DFT results

Y2Se2HI (Pmm2), (010)-plane biaxial strain: -3% by DFT-PBEsol => ΔE vs. the undeformed cell 14.60 meV per atom, mean in-plane stress σ∥ (positive = tensile) -3.511 GPa
C54 titanium disilicide, -0.5% [001] uniaxial strain by MACE-MPA-0 (machine-learned potential) => ΔE vs. the undeformed cell 0.364 meV per atom, applied uniaxial stress (σ > 0 for tension) -1.689 GPa